Computed values

Calculations on the Sc-Pd-Au compound ScPd3Au2 (#65) with DFT (r2SCAN) yield an imaginary part of the interband dielectric function at 3 eV of 18 and an imaginary part of the interband dielectric function at 5 eV of 6.6. With DFT (r2SCAN), we obtain for the Hf-Ti-Fe compound Hf3TiFe4 (#123) an imaginary part of the interband dielectric function at 0.5 eV of 56, an imaginary part of the interband dielectric function at 0.75 eV of 32, an imaginary part of the interband dielectric function at 1 eV of 26, an imaginary part of the interband dielectric function at 1.25 eV of 25, an imaginary part of the interband dielectric function at 1.5 eV of 22 and an imaginary part of the interband dielectric function at 2 eV of 23. With DFT (r2SCAN), we obtain for LiPt2 (Fd-3m) an imaginary part of the interband dielectric function at 3 eV of 9.1 and an imaginary part of the interband dielectric function at 5 eV of 3.7. Calculations on the La-Ag-Zn compound La3Ag4Zn2 (#12) with DFT (r2SCAN) yield an imaginary part of the interband dielectric function at 0.5 eV of 70, an imaginary part of the interband dielectric function at 0.75 eV of 56, an imaginary part of the interband dielectric function at 1 eV of 49, an imaginary part of the interband dielectric function at 1.25 eV of 34, an imaginary part of the interband dielectric function at 1.5 eV of 24 and an imaginary part of the interband dielectric function at 2 eV of 9.4.